Computed values

Q: What does PET-OMat-S (machine-learned potential) give for Fe2Co5Ni2Pd3 [C2/m]?
A: The arithmetic mean of the Voigt and Reuss shear moduli is 72.01 GPa, the E_Hill is 188.3 GPa, the maximum phonon frequency at Γ (simulation cell) is 250.4 1/cm, the formation energy referenced to the C2/m phases of Fe2Co5Ni5 and Fe2Co5Pd5 is 7.897 meV per atom, the Voigt-Reuss-Hill Poisson ratio ν_VRH is 0.307 and the isotropic aggregate V_P is 5.218 km/s.

Q: What does LAK give for HfSi2O6 [C2/c] (remark: doubtful: it includes the strain energy of another functional's geometry)?
A: The enthalpy of formation is -3.3 eV/atom.